Sc4RhCu2Ag in R-3m, no. 166 / r²SCAN / distance between the nearest scandium and rhodium atoms 2.73 Å / distance between the nearest scandium and copper atoms 2.77 Å / distance between the nearest scandium and silver atoms 2.88 Å
Mn5GeB2 in I4/mcm, no. 140 / r²SCAN / nearest-neighbour B–B distance 1.89 Å / distance between the nearest manganese and boron atoms 2.18 Å / distance between the nearest manganese and germanium atoms 2.45 Å
Sc3Ag4Ge4 in Immm / r²SCAN / distance between the nearest silver and germanium atoms 2.52 Å / distance between the nearest scandium and germanium atoms 2.98 Å
Ta2V3Mn in R-3m, no. 166 / r²SCAN / distance between the nearest vanadium and manganese atoms 2.46 Å / distance between the nearest tantalum and vanadium atoms 2.87 Å
Tl4GeSiSe6 in P1, no. 1 / r2SCAN+rVV10 / distance between the nearest silicon and selenium atoms 2.23 Å / distance between the nearest germanium and selenium atoms 2.31 Å / distance between the nearest thallium and selenium atoms 3.06 Å
K3BaAc2O6 in C2/m, no. 12 / r²SCAN / distance between the nearest actinium and oxygen atoms 2.45 Å / distance between the nearest barium and oxygen atoms 2.66 Å / distance between the nearest potassium and oxygen atoms 2.76 Å
MnRuSi2 in Pmma, no. 51 / r²SCAN / distance between the nearest manganese and silicon atoms 2.37 Å / distance between the nearest ruthenium and silicon atoms 2.47 Å
Co4Ni5 in I4/mmm / r²SCAN / nearest-neighbour Co–Co distance 2.42 Å / nearest-neighbour Ni–Ni distance 2.45 Å